When the Si_Al–C_O center in corundum (aluminum(III) oxide) (charge -3, atom: C with 1 Si at 1.70 Å and 3 Al at 1.88 to 1.96 Å, part of the defect) is calculated with r2SCAN ΔSCF (remark: such values missed their lab check; less sure, as charge may have moved towards the hole), the C 1s XPS chemical shift vs. C on the Al site (q = +1) is -13.67 eV and the core-hole screening contribution to the C 1s binding-energy shift with respect to substitutional C_Al with charge +1 is -0.72 eV.
When a Zn atom (bonded to 4 O at 1.94 to 2.04 Å) (the higher in coupling of 2 such) in non-crystalline In-Zn oxide of metal composition In:Zn = 1:5 (non-defective cell, melt-quench realization 3) is calculated with LAK on r2SCAN geometries (remark: such values missed their lab check; a learned potential made the glass), the nuclear quadrupole coupling constant C_Q of ⁶⁷Zn is 24.2 MHz.
We ran RPBE//r2SCAN+rVV10 on the ligand transfer F* + Zn(acac)2 → acac* + ZnF(acac), which hands acac to a top La atom (originally bonded to 9 F) on (0001) facet of LaF₃ (in-plane supercell area: 1.33 nm2) (remark: r2SCAN+rVV10 missed its lab check on barriers; a higher saddle may lie on the way; a lower path may exist) and found that its activation barrier relative to the adsorbed state is 1.10 eV, its energy of the TS referenced to the separated reactants is 1.49 eV, its reverse barrier from the adsorbed products is 0.11 eV and its effective barrier including desorption, defined as the largest rise from any state to a later state is 1.56 eV.
When the reactant complex of the gas-phase reaction Hf(CH3O)3Cp + SiH(OSiH3)3 → HfH(CH3O)2Cp + Si(OCH3)(OSiH3)3 (singlet; second reactant: a molecular model of a hydride; surface modeled: silica) is calculated with ωB97X-D3(BJ), the entropy with respect to the infinitely separated reactants (298 K, 1 bar) is -239.0 J/(mol K), the internuclear distance R(Hf–O) of the additional bond between the two reactant fragments is 2.27 Å, the MBO of the extra Hf–O bond between the two reactants is 0.32 and the total Hirshfeld charge of the reactant 1 fragment is 0.20 e.